First-principles data

When TiPtS2Se2 [P-3m1, trigonal] (at 4.5 GPa) is calculated with r²SCAN+D3(BJ) (remark: without LO-TO splitting), the top zone-centre optical mode is 359 cm-1.
When Mg4SiGe [R-3m] is calculated with PET-OMAD-S (machine-learned potential) (remark: without LO-TO splitting), the top zone-centre optical mode is 281 cm-1.
When Sc6As2PSe3 [C2/m, monoclinic] (+2.4% uniaxial strain along [100], other dimensions held) is calculated with r2SCAN meta-GGA (remark: without LO-TO splitting), the top zone-centre optical mode is 296 cm-1.
We ran MACE-MPA-0 (machine-learned potential) on NaLi4NBr2 [R-3m, rhombohedral] (remark: without LO-TO splitting) and found that its top zone-centre optical mode is 668 cm-1.
When GaSb3Se4Te2 [R3m, rhombohedral] (+0.8% biaxial strain in the (0001) plane) is calculated with rVV10 (remark: without LO-TO splitting), the top zone-centre optical mode is 181 cm-1.
We ran HISS on AgZnVO4 [I-4, tetragonal] (-0.8% biaxial strain in the (100) plane) (remark: without LO-TO splitting) and found that its top zone-centre optical mode is 927 cm-1.
We ran r2SCAN meta-GGA on ordered ZnS0.875Se0.125 [P3m1, trigonal] (remark: without LO-TO splitting) and found that its top zone-centre optical mode is 340 cm-1.
We ran PBE0 on AgCd2InS4 [I-42m, tetragonal] (at 1.5 GPa) (remark: without LO-TO splitting) and found that its top zone-centre optical mode is 328 cm-1.
When CaAuZn2Si [I4mm, tetragonal] (-3.6% uniaxial strain along [100]) is calculated with r2SCAN meta-GGA (remark: without LO-TO splitting), the top zone-centre optical mode is 336 cm-1.
When BaMgZnGa2 [I-4m2, tetragonal] is calculated with r2SCAN meta-GGA (remark: without LO-TO splitting), the top zone-centre optical mode is 229 cm-1.
We ran DFT (PBEsol) on Sc2CuZn3 [R-3m, rhombohedral] (remark: without LO-TO splitting) and found that its top zone-centre optical mode is 272 cm-1.
When W3Rh5 [Amm2, orthorhombic] is calculated with PET-OMat-S (machine-learned potential) (remark: without LO-TO splitting), the top zone-centre optical mode is 243 cm-1.
We ran DFT (PBEsol) on CaHfN2 [I41/amd, tetragonal] (remark: without LO-TO splitting) and found that its top zone-centre optical mode is 552 cm-1.
We ran DFT (PBEsol) on ordered Ga0.25Al0.75P0.75Sb0.25 [Amm2, orthorhombic] (remark: without LO-TO splitting) and found that its top zone-centre optical mode is 412 cm-1.
When BePbSb2 [I-42d, tetragonal] (+2% biaxial strain in the (100) plane) is calculated with r2SCAN meta-GGA (remark: without LO-TO splitting), the top zone-centre optical mode is 452 cm-1.
When In2ZnGeN4 [Pm, monoclinic] (on the lattice of In2ZnSnN4) is calculated with DFT (PBEsol) (remark: without LO-TO splitting), the top zone-centre optical mode is 627 cm-1.